Compound  Space group  Functional  Computed least direct gap [eV]
orthorhombic Sr$_3$VN$_3$  #63  r²SCAN  1.47